DFT results

dimer-reconstructed Si0.5Ge0.5(100) bearing OH on Si and H on Ge in all dimers, in an alternating left-right pattern along the row, surface Si atom (bonded to O and 2 Ge, and to 2 O of the adsorbate; 0.8 Å below the adsorbate-free surface's top heavy atom) beside intact adsorbed RuO4, 0.82 nm⁻² coverage; PBEsol ΔSCF on r²SCAN+rVV10 geometries (remark: its lab check passed, but had no case like this; one random arrangement of the alloy; at best metastable, as a reacted form is lower; a bond of the surface opens); Si 2p3/2 BE (vs. E_vac of the adsorbate-free surface, one-point calibration to experiment) 105.34 eV; ΔEB(Si 2p3/2) relative to the substrate line 1.58 eV
bare β-Si3N4 (10-10) surface, surface Si atom (bonded to 3 N, and to C of the adsorbate; 0.5 Å above the adsorbate-free surface's top heavy atom) beside reacted ZnEt2 (split into C2H5Zn (on N) and C2H5 (on Si)), 0.76 nm⁻² coverage; HSE06 ΔSCF on r²SCAN+rVV10 geometries (remark: its lab check passed, but had no case like this; other products may be lower); Si 2p3/2 BE (vs. E_vac of the adsorbate-free surface, one-point calibration to experiment) 107.22 eV; ΔEB(Si 2p3/2) relative to the substrate line -0.21 eV